SnC2 [P-3m1] by DFT (PBEsol) → density of states within about 0.2 eV of the Fermi level 0.177 states/eV per atom
ReMo2S3Se3, two-dimensional (2D) nanosheet, both in-plane lattice constants changed by -1.5% by DFT (PBEsol) (remark: doubtful: the average over energy may be far from the value at the Fermi level itself, and can even change the other way) → density of states within about 0.2 eV of the Fermi level 0.693 states/eV per atom
CaRh2 [Fd-3m], at 10 GPa by WC → density of states within about 0.2 eV of the Fermi level 0.997 states/eV per atom
B1 indium arsenide, uniaxial strain ∥ [110]: -1.6% by DFT (PBEsol) → density of states within about 0.2 eV of the Fermi level 0.551 states/eV per atom, mean Fermi velocity 8.503 10⁵ m/s, energy relative to the unstrained cell 1.437 meV/atom, uniaxial stress, positive in tension -1.227 GPa
CrMo3N4 [P-3m1], uniaxial strain ∥ [1-100]: -0.8% by DFT (PBEsol) → density of states within about 0.2 eV of the Fermi level 0.564 states/eV per atom, energy relative to the unstrained cell 0.956 meV/atom, uniaxial stress, positive in tension -4.162 GPa
Cu3Pt [Pm-3m] by DFT (PBE) → density of states within about 0.2 eV of the Fermi level 0.444 states/eV per atom, Drude plasma energy (mean over directions) 6.508 eV, resistivity times mean free path, ρλ (mean over directions) 9.016 10⁻¹⁶ Ω m²
CaZn2Cu3 [Cmmm], +3% uniaxial strain along [100], other dimensions held by PW91 (remark: doubtful: the k-mesh, or the interpolation on it, may be too coarse) → density of states within about 0.2 eV of the Fermi level 0.442 states/eV per atom
WTaCN [R3m] by DFT (PBE) → density of states within about 0.2 eV of the Fermi level 0.320 states/eV per atom, mean Fermi velocity 6.748 10⁵ m/s